Simulation summary

crystal; symmetry; system; functional; remark; result
hexagonal perovskite barium nickelate; -; Ge incorporated on the O sublattice, on 1 of 18 sublattice sites; PBEsol; doubtful: the moment doesn't fit the electron count, so bands are partly filled on this k-mesh; "M_tot per cell 1.404 Bohr magnetons; largest single-site spin moment (m_max) 0.392 Bohr magnetons"
Hf1 O6 Si1 Sn2; R3, #146; neutral Sn self-interstitial, 40 atoms/cell; r2SCAN+rVV10; doubtful; M_tot per cell 2 Bohr magnetons
CuAu-ordered copper indium sulfide; P-4m2, #115; Ge incorporated on the In sublattice, on 1 of 8 sublattice sites; r2SCAN+rVV10; -; "M_tot per cell 0.926 Bohr magnetons; largest single-site spin moment (m_max) 0.134 Bohr magnetons"
Au1 Pt5; P4/mmm, #123; Ni incorporated on the Pt sublattice (site 3 of 3), 20% Ni-doped; r2SCAN; doubtful; M_tot per cell 2.271 Bohr magnetons
Au1 Ba1 Gd1 Se3; Cmcm, #63; neutral Se monovacancy (next to 2 Au, 2 Ba and 2 Gd), 36 atoms/cell; optPBE-vdW; -; "M_tot per cell 42 Bohr magnetons; largest single-site spin moment (m_max) 6.748 Bohr magnetons"
Cs2UO4 (cesium uranate); Cmmm, #65; neutral U monovacancy, 28 atoms/cell; SCAN+rVV10; -; "M_tot per cell 6 Bohr magnetons; largest single-site spin moment (m_max) 0.800 Bohr magnetons"
Al1 Rb6 Sb3; P2_1/m, #11; Si incorporated on the Al sublattice, on 1 of 4 sublattice sites; HISS; doubtful; M_tot per cell 1 Bohr magnetons
Ca3ScCoO6; R-3c; Zn substituting for Co, 1 in 4; r2SCAN; -; "M_tot per cell 1 Bohr magnetons; largest single-site spin moment (m_max) 0.275 Bohr magnetons"